Simulation summary

compound	symmetry	observed	functional	result
Br6LaNa3	P-31c	-	r2SCAN+rVV10	E_f -1.94 eV/atom
vanadium(II) fluoride (VF2)	Pa-3	VF2 (tetragonal, P42/mnm): density 3960 kg/m³, or 3.96 g/cm³	r2SCAN+U	density ρ 4.34 g/cc; energy above the convex hull of competing phases 14 meV per atom